Computed values

formula & symmetry & method & remark & conduction-band effective mass [m₀] \\
\hline
Pb$_5$HgSe$_3$Te$_3$ & No. 156 & DFT-LDA & doubtful: the gap is so narrow that the bands may be inverted & 0.14 \\
BaZn$_3$O$_4$ & No. 65 & optB86b-vdW & doubtful: the gap is so narrow that the bands may be inverted & 0.32 \\